r2SCAN+rVV10 gives the (10-11) surface of Hg5Te4Se [R3m] (ending in half a plane of Hg over Te, Hg, Te, Hg, Te, Hg and Se) a workfunction of 4.92 eV.
DFT-r2SCAN gives the (0001) surface plane of NdAuSn [P6_3mc, #186] (top layer a half layer of Nd, then Sn) a workfunction of 2.57 eV.
DFT-r2SCAN gives the (20-1) surface plane of NdCrOSe2 [C2/m, #12] (top layer Se, then Nd) a workfunction of 4.49 eV.
DFT-r2SCAN gives the (110) surface plane of Nb4WMo3 [P4/mmm, #123] (top layer Nb4WMo3, then Nb4WMo3) a workfunction of 4.53 eV.